When the reaction Hf(NEtMe)4 → HfC12H32N4(H)* (in which the surface's O-H bond parts, with what it took from the surface in brackets; Hf(NEtMe)4 = tetrakis(ethylmethylamido)hafnium) at a full inhibitor layer of butylphosphonic acid (bound by BuPO3H2 + OH* → PC4H10O3* + H2O; 3.3 per nm²), less one molecule per cell, on amorphous HfO2 surface bearing 6.7 OH groups per nm² (at a gas pressure of 10 Pa, in a 1.19 nm² simulation cell) is calculated with transition-state theory on optB88-vdW//r2SCAN+rVV10 (remark: not checked against measurements; from a constrained structure, not a true saddle; one patch of a glass that a learned potential made; the product can fall back, so it assumes a further step that takes 1 s; with estimated vibrations), the lg(r_net / s⁻¹) per site, competing pathways excluded, T = 150 °C is 3.6, the lg(r_net / s⁻¹) per site, competing pathways excluded, T = 250 °C is 2.4 and the lg(r_net / s⁻¹) per site, competing pathways excluded, T = 350 °C is -0.7.
We ran transition-state theory on optB88-vdW//r2SCAN+rVV10 on the reaction C2F3O* + H2O → C2HF3O + OH* at a full inhibitor layer of CF3COOH (bound by CF3COOH → C2OF3* + O* + ½ H2; 3.4 per nm²) on W(110) (clean surface) (at a gas pressure of 10 Pa, in a 1.48 nm² simulation cell) (remark: r2SCAN+rVV10 missed its lab check on layers' densities and losses; the loss may only thin the layer) and found that its lg(r_net / s⁻¹) per site, competing pathways excluded, T = 150 °C is -1.0, its lg(r_net / s⁻¹) per site, competing pathways excluded, T = 250 °C is -0.2, its lg(r_net / s⁻¹) per site, competing pathways excluded, T = 350 °C is -0.1 and its lg(r_net / s⁻¹) per site, competing pathways excluded, T = 450 °C is -0.1.
When the reaction [C4H7O2]* + HfCl4 → Cl* + [C4H7O2]HfCl3* at a full inhibitor layer of butanoic acid (bound by nPrCOOH → C4H7O2* + ½ H2; 6.1 per nm²), less one molecule per cell, on Cu(111) (clean surface) (at a gas pressure of 10 Pa, in a 1.48 nm² simulation cell) is calculated with transition-state theory on rev-vdW-DF2//r2SCAN+rVV10 (remark: not checked against measurements; from a constrained structure, not a true saddle; the top may be a constrained point on the way into the layer; with estimated vibrations), the lg(r_net / s⁻¹) per site, competing pathways excluded, T = 150 °C is -11.8, the lg(r_net / s⁻¹) per site, competing pathways excluded, T = 250 °C is -9.7 and the lg(r_net / s⁻¹) per site, competing pathways excluded, T = 350 °C is -8.2.
When the reaction [C6H6N]* + Mo(MeCp)(CO)2(NO) → [C6H6N]Mo(MeCp)(CO)(NO)* + CO (Mo(MeCp)(CO)2(NO) = dicarbonyl(methylcyclopentadienyl)(nitrosyl)molybdenum) at a full inhibitor layer of aniline (bound by aniline → C6H6N* + ½ H2; 4.5 per nm²) on bare TiN(100) (1.78 nm² cell, gas at 10 Pa) is calculated with transition-state theory on rev-vdW-DF2//r2SCAN+rVV10 (remark: not checked against measurements; from a constrained structure, not a true saddle; its electronic state is in doubt; the final products' energy is unknown; with estimated vibrations), the lg(r_net / s⁻¹) per site, competing pathways excluded, T = 150 °C is -52.4, the lg(r_net / s⁻¹) per site, competing pathways excluded, T = 250 °C is -43.0 and the lg(r_net / s⁻¹) per site, competing pathways excluded, T = 350 °C is -36.7.
We ran transition-state theory on r2SCAN+rVV10 on the reaction Si-H* + HfCp(NMe2)3 → Si-NMe2* + HfH(C5H5)(NMe2)2 (HfCp(NMe2)3 = (cyclopentadienyl)tris(dimethylamido)hafnium) on Si-H-terminated α-cristobalite SiO2(101) (4.9 groups/nm²) (at a gas pressure of 10 Pa, in a 1.63 nm² simulation cell) (remark: this method missed its lab check on sticking probabilities) and found that its lg(r_net / s⁻¹) per site, competing pathways excluded, T = 150 °C is -6.3, its lg(r_net / s⁻¹) per site, competing pathways excluded, T = 250 °C is -5.9, its lg(r_net / s⁻¹) per site, competing pathways excluded, T = 350 °C is -5.7 and its lg(r_net / s⁻¹) per site, competing pathways excluded, T = 450 °C is -5.5.
When the reaction [C5H6O2]H* + Ru(EtCp)2 → [C5H6O2]Ru(EtCp)* + EtCpH (Ru(EtCp)2 = bis(ethylcyclopentadienyl)ruthenium) at a full inhibitor layer of acetylacetone (enol) (bound by Hacac → C5H7O2* + ½ H2; 2.5 per nm²), less one molecule per cell, on Ru(0001) (clean surface) (at a gas pressure of 10 Pa, in a 1.57 nm² simulation cell) is calculated with transition-state theory on optB88-vdW//r2SCAN+rVV10 (remark: not checked against measurements; a higher saddle may lie on the way; no saddle was found; the products lie above the transition state; with estimated vibrations), the lg(r_net / s⁻¹) per site, competing pathways excluded, T = 350 °C is 0.9.